Calculated properties

| Formula | Symmetry | Case | Functional | Remark | Result |
|---|---|---|---|---|---|
| monoclinic ZrO2 | P21/c | V_O-V_O associate, charge 0, on the O site with 4 Zr at 2.15 to 2.27 Å, atom: Zr with 5 O at 2.04 to 2.22 Å, 2.2 Å from the defect | r²SCAN ΔSCF | such values missed their lab check, which had only other elements | Zr 3d core-level binding energy shift from the defect-free crystal -1.38 eV; initial-state contribution to the Zr 3d core-level shift relative to the perfect crystal -0.60 eV; final-state term of the Zr 3d CLS (referenced to the defect-free bulk) -0.78 eV |
| W(110) (clean surface) | - | Mo(CO)6 adsorbed on a full inhibitor layer of pyridine (bound by pyridine → C5H4N* + ½ H2; 4.7 per nm²), 1.48 nm² cell, gas at 10 Pa | transition-state theory on rev-vdW-DF2//r²SCAN+rVV10 | not checked against measurements; with estimated vibrations | common logarithm of the fraction of sites occupied by the intact molecule at equilibrium at 250 °C, disregarding reactions -10.2 |
| amorphous oxide with a metal composition of In:Ga:Zn = 1:2:1 | - | O vacancy (charge +1; the missing O was bonded to 1 In, 2 Ga and 1 Zn; nearest metals Ga at 1.8 Å, Zn at 2.3 Å, Ga at 2.4 Å, In at 2.5 Å and Ga at 3.6 Å) | r²SCAN | not checked against measurements; a learned potential made the glass; this form is never the stable one in HSE06 | root-mean-square width of the entire electron spin resonance spectrum arising from indium, gallium and hydrogen hyperfine interactions 82.9 mT; standard deviation of the full EPR spectrum due to In, Ga and H hyperfine splittings excluding the largest-contributing nucleus 11.8 mT; normalized participation ratio of the spin density (~170-atom cell) 0.034 |
| Pca2₁ Hf0.5Zr0.5O2 with 6.25% Lu on cation sites, compensated by vacancies on 1.56% of O sites | - | (111) film at 0% biaxial strain, one quasi-random Hf15Zr15Lu2O63 cell, single domain, axis 1 the long one and 3 along the polarization as counted from fluorite | r²SCAN+rVV10 | - | clamped-ion piezoelectric constant e33 0.60 C m⁻²; internal-relaxation part of the piezoelectric stress coefficient e33 -1.87 C m⁻²; C33 (clamped-ion) 431 GPa |
| amorphous Ga-Zn oxide (Ga:Zn = 1:2) | - | - | DD-PBE0 | a learned potential made the glass | electronic dielectric constant ε∞ 3.31 |
| Cl on O's site in amorphous In-Zn oxide (In:Zn = 1:3) | - | mean over sites | HSE06 | a learned potential made the glass; not checked against measurements; some sites trap no further electrons; some of its traps are shallow in r2SCAN, and may ionise in a larger cell | (+/-) transition level below the conduction band -1.31 eV |
| interstitial H2 molecule in amorphous In-Ga-Zn oxide (In:Ga:Zn = 1:1:4) | - | Fermi level at the conduction band minimum, against H2 gas | r²SCAN | a learned potential made the glass; not checked against measurements | site-to-site standard deviation of the formation energy E_f of undissociated H2 beside voids (charge 0) 0.14 eV |
| 2L WS2 (3R, AbA/BcB) | - | under a vertical pressure of 8 GPa, sites lettered from the bottom, anions in capitals | optB86b-vdW | not checked against measurements | electrostatic potential difference (vacuum above minus vacuum below) -146.2 mV; wavenumber of the rigid-layer shear mode 33.6 cm-1; wavenumber of the rigid-layer breathing mode 58.3 cm-1; VB1–VB2 splitting at K 177 meV; mean on-site electrostatic potential of the top layer with respect to that of the bottom layer -144.5 mV |
| Co(0001) (clean surface) | - | reaction HfCl4 → HfCl3* + Cl* at a full inhibitor layer of butanethiol (bound by BuSH → C4H9S* + ½ H2; 6.1 per nm²), less one molecule per cell,, 1.47 nm² cell | rev-vdW-DF2//r²SCAN+rVV10 | not checked against measurements; from a constrained structure, not a true saddle; the top may be a constrained point on the way into the layer | transition-state level, with the zero of energy at the separated reactants 0.73 eV; increase in TS energy caused by the inhibitor, relative to the uninhibited surface, each at its best site 2.47 eV |
| clean TiN(100) slab | - | surface Ti atom (bonded to 5 N, and to N of the adsorbate; 0.1 Å below the adsorbate-free surface's top heavy atom; one of 2 alike) beside the adsorbed product of the step Hf(NEtMe)4 → Hf(NEtMe)3* + NEtMe*, coverage 0.86 per nm² | RPBE ΔSCF on r²SCAN+rVV10 geometries | its lab check passed, but had no case like this; the product may have lower forms | Ti 2p3/2 core-level shift with respect to the substrate line -0.11 eV |
| host O atom near the interface of a-Al2O3 on a-InGa3Zn2O8 | - | 1.2 Å into the amorphous Al2O3 from interface 1, total charge +1, reaction: O-H → H on another O, sought towards the channel's middle | HISS + transition-state theory with a kT/h prefactor | one path at one site in one model; the products have a lower arrangement; not checked against measurements | log10 of the ZPE-corrected reverse rate constant in s⁻¹ at 125 °C 1.1; log10 of the ZPE-corrected reverse rate constant in s⁻¹ at 400 °C 6.2 |
| an adlayer of OH on Al-terminated Al3Ta(110) | - | 1.4 nm² cell | r²SCAN+rVV10//rev-vdW-DF2 | not checked against measurements; the surface itself rearranges; lies above a mixture of thinner and denser layers in rev-vdW-DF2 | adsorbate formation energy averaged over the layer, 6.5 nm⁻², with chemical potentials set by H2O(g) and H2(g) -1.52 eV; adsorbate formation energy averaged over the layer, 8.6 nm⁻², with chemical potentials set by H2O(g) and H2(g) -1.49 eV; adsorbate formation energy averaged over the layer, 10.8 nm⁻², with chemical potentials set by H2O(g) and H2(g) -1.51 eV; adsorbate formation energy averaged over the layer, 15.1 nm⁻², with chemical potentials set by H2O(g) and H2(g) -1.36 eV |
| gaseous SiCl3OCH(CH3)2 | - | 10 Pa in 100 Pa of N2 | unimolecular rate theory on CCSD(T)//PBE0-D3(BJ) | the same calculation in ωB97M-V missed its lab check on main-group rates | log₁₀ of the overall single-step unimolecular decomposition rate (s⁻¹) at 100 °C -18.7; log₁₀ of the overall single-step unimolecular decomposition rate (s⁻¹) at 200 °C -11.8; log₁₀ of the overall single-step unimolecular decomposition rate (s⁻¹) at 300 °C -7.3; log₁₀ of the overall single-step unimolecular decomposition rate (s⁻¹) at 400 °C -4.1; temperature at which the overall one-step unimolecular dissociation rate reaches 0.01 s⁻¹ 490 °C |
| aqueous reaction H2O + [BF2(OH)(OSiH3)]⁻ → [BF2(OH)2]⁻ + SiH3(OH) | - | undissociated molecules at 1 mol/L in pure water, no explicit solvent | ωB97M-V/C-PCM//B3LYP-D4 | checked against only a few measurements | reaction Gibbs energy ΔrG at 25 °C 9.2 kJ/mol |
| amorphous In-Ga-Zn oxide (In:Ga:Zn = 1:3:6) | - | O atom (of a hydroxyl; neighbours Zn at 1.97 Å (which has 4 O), In at 2.14 Å (5 O); H at 0.970 Å; 0.97 Å from the defect) at interstitial H (charge +1; as a hydroxyl; nearest metals Zn at 2.5 Å, Zn at 2.5 Å, In at 2.7 Å, Ga at 2.9 Å and Zn at 3.0 Å), 1 eV broadening, energy scale calibrated to ZnO's measured peak | r²SCAN with half a core hole | such values missed their lab check; a learned potential made the glass; the structure isn't a minimum in HSE06 | O K-edge XANES onset energy at σ = 0.25 Mb 533.40 eV; absorption-weighted mean photon energy ⟨E⟩ at the O K edge from 528 to 548 eV 539.72 eV; location of the 1st of 2 maxima in the O K-edge absorption cross-section 536.2 eV; O K-edge photoabsorption peak location (no. 2 of 2) 538.9 eV |
| 3C-SiC:In (F-43m, [In] = 3.0×10²¹ cm⁻³, 6.25% of Si sites) | - | periodic array of neutral dopants, at the undoped r2SCAN lattice | r²SCAN | not checked against measurements | mean stress-free linear lattice strain 1.052 %; dopant lattice expansion coefficient β = (Δa/a)/N 3.48 Å³; calculated Eg(strained) − Eg(unstrained) for the dopant-induced lattice strain alone 0.020 eV |
| amorphous oxide with a metal composition of In:Ga:Zn = 5:1:6 | - | O atom (neighbours Ga at 1.88 Å (which has 4 O), Zn at 2.02 Å (4 O), In at 2.15 Å (6 O), Zn at 2.19 Å (5 O)), defect-free, quenched sample 2 | r²SCAN ΔSCF | not checked against measurements; a learned potential made the glass | ΔEB(O 1s) with respect to the pristine-film O average 0.21 eV |
| an adatom of Sb on free-standing monolayer 1T-HfSe2 | - | - | HSE06 | a charge is only barely stable | favoured charge state q for EF in the middle of the gap 1 e; highest stable charge state 2 e; q_min (stable charge states) -1 e |
| the aqueous equilibrium [Ga(OH)(H2O)5]²⁺ ⇌ [Ga(OH)2(H2O)4]⁺ + H⁺ | - | - | DLPNO-CCSD(T)/CBS//B3LYP-D4 plus ωB97M-V/SMD solvation with no outer waters and a literature proton hydration energy | the same calculation in ωB97M-V/SMD missed its lab check; the method's mean absolute error on like measurements is 4.4 log units | ionisation constant pKa at 25 °C -0.1 |
| Al-terminated RuAl(100) with one Ru atom 1.3 Å below the surface replaced by Ag | - | - | BEEF-vdW on rescaled rev-vdW-DF2 geometries | the same calculation in rev-vdW-DF2 missed its lab check on pure metals | energy to replace one ruthenium atom with silver using the elemental solids as reservoirs 1.45 eV; segregation energy ΔE_seg referenced to a like site 4.3 Å beneath the surface (negative values favour this site) 0.73 eV |
| Mo3B2 | P4/mbm | (110) top surface, current in that plane and perpendicular to [001], single crystal with fully diffuse surfaces | r²SCAN + a Boltzmann size-effect model | not checked against measurements; its bulk resistivity comes from a calculation that missed its lab check | electrical resistivity as a 5 nm thin film at 295 K 26.5 μΩ-cm; electrical resistivity as a 10 nm thin film at 295 K 22.7 μΩ-cm; electrical resistivity as a 20 nm thin film at 295 K 20.8 μΩ-cm |
| oxidation by aqueous H2O2 of the Si-Si bond at a (100)-like SiH(OH)-Si edge site of the H-terminated Si10 cage model of silicon | - | 3 further explicit waters, etchant at 1 mol/L, multistep oxidation | LC-ωPBE-D3(BJ)/SMD//B3LYP-D4 | this method missed its lab check; in ωB97M-V/SMD it lies below a neighboring minimum, so is no barrier from that side | Gibbs energy of activation for TS1 measured from the separated reactants (Si-O formation and H transfer, 25 °C) 72.7 kJ/mol |
| a-Al2O3 (7.2 OH/nm²) | - | Mo(CO)6 adsorbed on a full inhibitor layer of butylamine (bound by BuNH2 + OH* → C4H10N* + H2O; 3.6 per nm²), less one molecule per cell,, 1.11 nm² cell | optB88-vdW//r²SCAN+rVV10 | not checked against measurements; one patch of a glass that a learned potential made; the slab has a lower form | energy of molecular adsorption, with negative values meaning bound -0.86 eV |
| gaseous ZnBrI | - | name: bromoiodozinc | PBE0-D3(BJ)//ωB97X-D3(BJ) | - | vertical IP 9.79 eV |
| polar o-Hf0.5Zr0.5O2 co-doped with cation-site V (12.5%) and anion-site N (6.25%) | - | stress-free, one quasi-random Hf14Zr14V4O60N4 cell, uniform polarization reversal through the tetragonal structure | r²SCAN+rVV10 | the tetragonal structure is distorted | V‡ per cation site 33.55 Å³; calculated VBM–CBM gap (at the transition state) 2.23 eV |
| single ruthenium adatom at an A-type step, with its square microfacet, on Ag(111) | - | - | RPBE | the same calculation in r2SCAN+rVV10 missed its lab check on metal adatoms; the adatom is metastable, as it's lower once it enters or rearranges the surface | E_ads at the step foot (vs. free atom, negative = bound) -2.756 eV |
| TaNBr4 adsorbed on N-terminated ε-TaN(10-11) | - | - | optB88-vdW//rev-vdW-DF2 | the same calculation in rev-vdW-DF2 missed its lab check; some starts fell apart, so it may be short-lived | E_form using solid Ta and HBr, NH3 and H2 gases as references -9.27 eV |
| gas-phase reaction Ru(chd)(CO)2 + SiH3OH → RuH(OSiH3)(chd)(CO)2 | - | second reactant: a molecular model of a lone silanol, in its smallest model; surface modeled: silica; chd: 1,3-cyclohexadiene | ωB97X-D3(BJ) | the path may end in a higher isomer of the product | entropy of reaction at 298 K and 1 bar -180.1 J/(mol K); vibrational zero-point term in ΔrH 1.1 kJ/mol |
| H-covered GaN(0001)-2×2 with N adatoms | - | neutral As atom on N's site, 1.05 nm² cell | HSE06-D3(BJ)//r²SCAN+rVV10 | r2SCAN+rVV10 missed its lab check | segregation energy from the sixth atomic layer to an adatom's place (negative if favourable) -2.96 eV; segregation energy from the sixth atomic layer to the second atomic layer, negative if favourable -3.86 eV; ΔE_seg (L6 → L4), <0 favourable -0.32 eV |
| clean InP(110) slab | - | Cl atom (bonded to In of the surface) of the adsorbed product of the step HfCl4 → HfCl3* + Cl*, coverage 0.68 per nm² | HSE06 ΔSCF on r²SCAN+rVV10 geometries | its lab check passed, but had no case like this; the product may have lower forms | Cl 2p3/2 core ionization energy (relative to the vacuum level of the surface with no adsorbate, calibrated using one experimental peak) 202.50 eV |
| tetragonal (P42/nmc) Hf0.5Zr0.5O2 with La on 6.25% of the cation sites and compensating vacancies on 1.56% of the O sites | - | clamped to the polar phase's (111) plane at -2% biaxial strain, in its own lowest orientation, one quasi-random Hf15Zr15La2O63 cell | LDA | not checked against measurements; the tetragonal cell is distorted, and is tetragonal only on average | shortest pseudocubic lattice parameter 5.055 angstrom; intermediate axis length of the pseudocubic unit cell 5.059 angstrom; longest cell edge in the pseudocubic setting 5.165 angstrom |
| low-density non-crystalline InGaZnO4 (mass density 4.75 g/cm³) | - | O atom (bonded to 2 In, 1 Ga and 1 Zn; 3.06 Å from the defect) at an O vacancy holding one H (charge +1; as H on metal; the missing O was bonded to 3 In; nearest metals In at 2.2 Å, In at 2.2 Å, In at 3.0 Å, Zn at 3.2 Å and In at 3.7 Å) | r²SCAN | such values missed their lab check; a learned potential made the glass | ¹⁷O quadrupole coupling constant (C_Q) -3.19 MHz; quadrupolar asymmetry parameter ηQ 0.70 |